compound, symmetry, case, theory, remark, result
xenon (Xe), Im-3m, -, DD-r²SCANH, -, extinction coefficient at 589 nm 0.000
NiAuSb4, P4/mmm, -, DFT-r2SCAN, doubtful: two programs disagree under PBEsol, extinction coefficient at 589 nm 4.493
SrCu2GeS4, P3_221, -, DFT-PBEsol, doubtful: two programs disagree under PBEsol, extinction coefficient at 589 nm 0.835
BeHg3S4, P-43m, -, DFT-HSE06, "doubtful: the k-mesh, or the interpolation on it, may be too coarse", extinction coefficient at 589 nm 0.171
ordered W0.75Mo0.25O3, I4mm, +2.4% uniaxial strain along [100], DFT-HSE06, doubtful, extinction coefficient at 589 nm 0.017
Sr2HgGe, Fm-3m, -, DFT-HSE06, doubtful, extinction coefficient at 589 nm 3.830; extinction coefficient at 193 nm 1.890
tetragonal scheelite BiVO4, I41/a, -, DFT-PBEsol, doubtful: two programs disagree under PBEsol, extinction coefficient at 589 nm 0.350
Ti3Ge, Pm-3n, -, DFT-PBEsol, doubtful: two programs disagree under PBEsol, extinction coefficient at 589 nm 3.024
PbGe2Si5, Pmm2, at 4 GPa, DFT-PBEsol, doubtful, extinction coefficient at 589 nm 1.048
CdHg3MgSe5, Imm2, at 3 GPa, DFT-r2SCAN, doubtful, extinction coefficient at 589 nm 0.478
Cr4Mo3, C2/m, +2.25% biaxial strain in the (001) plane, DFT-PBEsol, doubtful: two programs disagree under PBEsol, extinction coefficient at 589 nm 4.195; extinction coefficient at 193 nm 2.600
HfTa4C3N, Cm, +1% uniaxial strain along [100], DFT-r2SCAN, doubtful: two programs disagree under PBEsol, extinction coefficient at 589 nm 3.726; extinction coefficient at 193 nm 1.833